{"compound": "α-aluminum(III) oxide", "space_group": "R-3c", "system": "Ni interstitial defect (Ni_i), uncharged defects at 1E20/cm3, mean over crystal directions", "method": "PBEsol (partly with r²SCAN force constants) + T-matrix and Boltzmann transport", "remark": "the same calculation in r2SCAN missed its lab check", "reduction of the lattice thermal conductivity at 300 K [%]": 34, "added thermal resistivity at 300 K [m K/kW]": 14}